Simulation summary

The reaction O-Sn(OMe)3* + H2O → O-Sn(OH)(OMe)2* + MeOH (co-reactant's ligand exchange; following O-H* + Sn(OMe)4 → O-Sn(OMe)3* + MeOH; the grafted Sn is bonded to one O and one OH of the surface) on α-cristobalite SiO$_2$(101) surface with 4.9 single silanol groups/nm² (simulation box cross-sectional area: 1.63 nm2) was studied in transition-state theory on RPBE//r²SCAN+rVV10 (remark: r2SCAN+rVV10 missed its lab check on barriers), where its log_10 k(100 °C) for barrier crossing by the adsorbed reactant (k in s⁻¹) equals 8.3, its log_10 k(200 °C) for barrier crossing by the adsorbed reactant (k in s⁻¹) equals 9.4, its log_10 k(300 °C) for barrier crossing by the adsorbed reactant (k in s⁻¹) equals 10.0 and its log_10 k(400 °C) for barrier crossing by the adsorbed reactant (k in s⁻¹) equals 10.5. Within r²SCAN-D4/SMD//B3LYP-D4 with 12 explicit outer waters, the aqueous equilibrium [Ce(C2HO4)(H2O)8]³⁺ ⇌ [Ce(C2O4)(H2O)6]²⁺ + 2 H2O + H⁺ (ligand, in any protonation state: oxalate) (remark: the same calculation in ωB97M-V/SMD missed its lab check; the method's mean absolute error on like measurements is 2.6 log units) is found to have a negative base-10 logarithm of the acid dissociation constant at 25 °C of -9.2. A Ga atom (bonded to 4 O; 2.85 Å from the defect) at interstitial H (charge +1; as a hydroxyl; nearest metals In at 2.4 Å, In at 2.6 Å, In at 2.7 Å, Ga at 2.8 Å and Ga at 2.8 Å) in amorphous oxide with a metal composition of In:Ga:Zn = 4:1:1 was studied in r2SCAN (remark: such values missed their lab check; a learned potential made the glass; includes a lasting rearrangement of the glass), where its nuclear quadrupole coupling constant C_Q of ⁷¹Ga equals 16.9 MHz and its asymmetry parameter η of the electric field gradient tensor equals 0.87. A primary B recoil in boron nitride (h-BN structure, bonded to 3 N, 192-atom cell, 0 K, r2SCAN+rVV10 lattice parameters, PKA direction [-0.46 -0.54 1 -0.4] in four-index notation, 46° off-bond, 1.0 Å impact parameter on the N atom 1.0 Å ahead, individual trajectory, recoil energy 24.8 eV) was studied in r²SCAN molecular dynamics, where its PKA kinetic energy at t = 2.14 fs equals 21.33 eV, its PKA kinetic energy at t = 3.22 fs equals 18.40 eV, its PKA kinetic energy at t = 4.95 fs equals 15.51 eV, its PKA kinetic energy at t = 6.88 fs equals 13.36 eV, its PKA kinetic energy at t = 10.43 fs equals 9.46 eV and its PKA kinetic energy at t = 15.55 fs equals 6.01 eV. dissociation of adsorbed Si$_3$H$_8$ into SiH$_3$SiHSiH$_3$* and H* on Si-terminated MoSi$_2$(112) (tetragonal phase) bearing 2.4 (CH$_3$)$_3$CN per nm² (slab area 1.65 × 10⁻¹⁴ cm² per cell) was studied in RPBE//rev-vdW-DF2 (remark: the barrier may be too low, as DFT didn't follow the whole path; the reactant is unbound in this method, so this means little), where its energy barrier for the surface reaction from the adsorbed initial state equals 1.14 eV. The $\mathrm{F_{O}}$–$\mathrm{Ca_{Al}}$ complex in α-aluminium oxide in R$\bar{3}$c (charge +2, spin 1, about C1 symmetry, nucleus: Al with 6 O at 1.80 to 2.15 Å, 2.15 Å from the atom with the most spin) was studied in HSE06 (remark: the isotropic part lacks core polarization), where its isotropic ²⁷Al HFCC equals -12.3 MHz and its ²⁷Al dipolar hyperfine coupling b (A$_∥$ = a$_{iso}$ + 2b) equals 0.28 MHz. Lu on Hf's site next to interstitial Cu in monoclinic HfO2 in P21/c (charge -1, spin 1/2, about C1 symmetry, nucleus: Cu with 4 O at 1.96 to 2.34 Å, 3 Hf at 2.59 to 2.74 Å and 1 Lu at 2.64 Å, part of the defect and with the most spin) was studied in PBEsol on HSE06 geometries (remark: not checked against measurements; this charge is never the stable one), where its copper-63 quadrupolar coupling constant equals -32.2 MHz. The $\mathrm{F_{i}}$–$\mathrm{Mg_{Si}}$ complex in 4H-silicon carbide (4H polytype, charge 0, spin 1/2, on the quasi-cubic site of Si, about Cs symmetry, nucleus: C with 4 Si at 1.86 to 1.89 Å, 2.92 Å from the atom with the most spin, mean of 2 alike) was studied in HSE06, where its smallest-magnitude principal value of the ¹³C hyperfine tensor equals 3.03 MHz, its ¹³C hyperfine tensor eigenvalue with the second-largest absolute value equals 3.28 MHz, its largest-magnitude principal value of the ¹³C hyperfine tensor equals 10.5 MHz and its core spin-polarisation contribution to the ¹³C Fermi contact term equals -2.13 MHz. intermediate, acid hydrolysis of Ga-Sb in Ga(OH)$_2$(H$_2$O)-SbH$_2$ by H$_3$O⁺ (aq), GaSb cluster model (3 further explicit waters, etchant at 1 mol/L, hydrolysis; at this point: with the bond whole and no new group other than water on the metal) was studied in B3LYP-D4/C-PCM, where its d(Ga–Sb) for the bond to the leaving group equals 3.196 Å. The $\mathrm{V_{N}}$–$\mathrm{Ge_{Al}}$ complex in aluminum nitride (charge -1, spin 1/2, about Cs symmetry, nucleus: Al with 4 N at 1.89 to 1.90 Å, 3.27 Å from the atom with the most spin, mean of 2 alike) was studied in r²SCAN on HSE06 geometries (remark: this charge is never the stable one; the sign means little, as η is near 1), where its aluminum-27 nuclear quadrupole coupling eQV_zz/h equals -1.86 MHz. Within RPBE, W hopping along the coincidence-site interface of Rh(111) with Si-terminated cubic 3C-SiC(111) (coincidence-site match of 4:3 surface cells, θ = 30°, SiC strain 0.7%, 0.7%) (remark: the same calculation in r2SCAN missed its lab check; an idealized interface) is found to have a segregation energy from the energetically most favorable site in bulk rhodium (negative if exothermic) of -0.07 eV. Within ωB97M-V/SMD//B3LYP-D4, the reaction of H$_2$O$_2$ with Zr(OH)F$_2$–OZr(OH)$_3$ (model compound for ZrO$_2$) in water that cleaves the Zr–O linkage but not the reagent's O–O bond (pathway with the entering group first bound to the metal, at 1 M etchant with 3 more explicit waters) (remark: this method missed its lab check; includes the metal's uptake of water; the metal may hold too few waters; forms with a further bridge, which can be much lower, were left out) is found to have an electronic energy ΔE of the prereaction complex referenced to the free reactants of -149.8 kJ/mol, an electronic energy change from the separated reactants to the first transition state (forming the Zr-O bond) of -141.4 kJ/mol, an electronic energy of the first intermediate (bond intact, new non-water ligand on the metal) relative to the separated reactants of -158.2 kJ/mol, an electronic energy of TS2 (H transfer) relative to the separated reactants of -156.0 kJ/mol, a relative electronic energy of intermediate 2 with the bond uncleaved and a new ligand other than water at the metal center (separated reactants = 0) of -181.8 kJ/mol and a third transition-state electronic energy for 2 hydrogen transfers, referenced to infinitely separated reactants of -122.3 kJ/mol.